Simulation summary

compound & symmetry & case & theory & remark & result \\
\hline
Fe4N & Pm-3m & +1% uniaxial strain along [001] & GGA-PBE & doubtful & energy relative to the unstrained cell 0.108 meV/atom; uniaxial stress, positive in tension -0.111 GPa \\
lithium iron(II) phosphate & No. 62 & -3% biaxial strain in the (001) plane & PET-OMat-S (machine-learned potential) & not the ground state & energy relative to the unstrained cell 11.92 meV/atom; mean in-plane stress, positive in tension -6.122 GPa \\
tungsten molybdenum silicide (W$_2$MoSi$_6$) & No. 21 & +1% biaxial strain in the (001) plane, other dimensions held & rev-vdW-DF2 & - & energy relative to the unstrained cell 3.924 meV/atom; mean in-plane stress, positive in tension 4.657 GPa \\
WMoS4 & P-6m2 & +2% biaxial strain in the (0001) plane & GFN1-xTB (tight binding) & doubtful: it relaxed to a cell whose proportions differ from the given one's by over 8% & energy relative to the unstrained cell 8.914 meV/atom; mean in-plane stress, positive in tension 3.988 GPa \\
Ge$_3$NbSi$_3$W$_2$ & No. 107 & +1% biaxial strain in the (100) plane & GGA-PBEsol & doubtful & energy relative to the unstrained cell 2.766 meV/atom \\
Ge$_3$Si & No. 156 & -3% biaxial strain in the (0001) plane & Tersoff (force field) & - & energy relative to the unstrained cell 24.59 meV/atom; mean in-plane stress, positive in tension -6.278 GPa \\
1T-SnSe2 & P-3m1 & -1.5% uniaxial strain along [0001] & PBE+D3(BJ) & - & energy relative to the unstrained cell 0.539 meV/atom; uniaxial stress, positive in tension -0.418 GPa \\
C$_4$GeSi$_5$ & No. 119 & +0.5% uniaxial strain along [001] & MACE-MPA-0 (machine-learned potential) & - & energy relative to the unstrained cell 0.175 meV/atom; uniaxial stress, positive in tension 0.925 GPa \\
TaWAl10 & P312 & -1.2% uniaxial strain along [11-20] & GGA-PBE & - & energy relative to the unstrained cell 1.389 meV/atom; uniaxial stress, positive in tension -2.333 GPa \\
TaVP2 & C2 & +0.5% biaxial strain in the (001) plane & GGA-PBEsol & - & energy relative to the unstrained cell 0.974 meV/atom; mean in-plane stress, positive in tension 2.257 GPa \\
cobalt chromium iron oxide (Co$_2$CrFe$_3$O$_8$) & No. 166 & +0.75% biaxial strain in the (0001) plane & MACE-MPA-0 (machine-learned potential) & - & energy relative to the unstrained cell 1.132 meV/atom; mean in-plane stress, positive in tension 2.187 GPa \\
Cu2O & Pn-3m & +1.5% uniaxial strain along [001], other dimensions held & GGA-PBE & - & energy relative to the unstrained cell 0.345 meV/atom; uniaxial stress, positive in tension 1.808 GPa \\
Ag-Cu-Al compound AgCu$_2$Al$_3$ & No. 42 & +1.6% biaxial strain in the (001) plane, other dimensions held & r²SCAN & doubtful & energy relative to the unstrained cell 5.239 meV/atom \\
cubic aluminium arsenide & - & +4.5% uniaxial strain along [001], other dimensions held & PBE+D3(BJ) & - & energy relative to the unstrained cell 15.19 meV/atom; uniaxial stress, positive in tension 4.734 GPa \\
cadmium zinc sulfide (CdZnS$_2$) & No. 160 & -1% biaxial strain in the (0001) plane & optB88-vdW & - & energy relative to the unstrained cell 1.277 meV/atom; mean in-plane stress, positive in tension -0.937 GPa \\
Fe-Pt-Ni compound Fe$_2$PtNi$_9$ & No. 123 & +1% biaxial strain in the (001) plane & EAM (force field) & - & energy relative to the unstrained cell 1.002 meV/atom; mean in-plane stress, positive in tension 1.357 GPa \\
scandium indium aluminum nitride (Sc$_2$InAlN$_4$) & No. 119 & +0.8% biaxial strain in the (100) plane & GGA-PBEsol & - & energy relative to the unstrained cell 1.594 meV/atom; mean in-plane stress, positive in tension 3.039 GPa \\
γ''-iron mononitride & - & +1.5% biaxial strain in the (001) plane, other dimensions held & PET-OMat-S (machine-learned potential) & - & energy relative to the unstrained cell 6.530 meV/atom; mean in-plane stress, positive in tension 7.101 GPa \\
Co$_4$GeSi$_3$ & No. 4 & +4.5% shear strain between [100] and [010] & GFN1-xTB (tight binding) & - & energy relative to the unstrained cell 4.836 meV/atom; shear stress 2.926 GPa \\
O$_8$Si$_3$Sn & No. 65 & -1% biaxial strain in the (001) plane & PET-OMat-S (machine-learned potential) & - & energy relative to the unstrained cell 2.309 meV/atom; mean in-plane stress, positive in tension -4.188 GPa \\
dicobalt silicate & No. 227 & -1% uniaxial strain along [001] & MACE-MPA-0 (machine-learned potential) & - & energy relative to the unstrained cell 0.515 meV/atom; uniaxial stress, positive in tension -1.663 GPa \\
hafnium zirconate & No. 12 & +0.5% biaxial strain in the (010) plane & MACE-MPA-0 (machine-learned potential) & - & energy relative to the unstrained cell 0.626 meV/atom; mean in-plane stress, positive in tension 1.788 GPa \\
cadmium diarsenide & No. 98 & +1% biaxial strain in the (001) plane & GGA-PBEsol & - & energy relative to the unstrained cell 0.872 meV/atom; mean in-plane stress, positive in tension 0.614 GPa \\
AlB3P4 & P-43m & +1.5% uniaxial strain along [111] & MACE-MPA-0 (machine-learned potential) & - & energy relative to the unstrained cell 1.695 meV/atom; uniaxial stress, positive in tension 2.718 GPa \\